HSE06 predicts that the W$_\text{Hf}$-O$_\text{i}$ associate in ZrHfO$_4$ (Pc) (polar orthorhombic phase, Hf and Zr in alternate (001) planes, charge -1, spin 1/2, about C1 symmetry) has a net spin magnetization summed over all Hf sites of 0.01 electrons, a net spin magnetization summed over all O sites of 0.19 electrons, a net spin magnetization summed over all W sites of 0.77 electrons and a net spin magnetization summed over all Zr sites of 0.03 electrons. PBEsol on HSE06 geometries predicts that the Os$_\text{Hf}$ defect in monoclinic HfO$_2$ (P2$_1$/c) (charge -3, spin 1/2, about C1 symmetry) (remark: this charge is never the stable one) has a net spin magnetization summed over all Hf sites of -0.02 electrons, a net spin magnetization summed over all O sites of 0.20 electrons and a net spin magnetization summed over all Os sites of 0.82 electrons.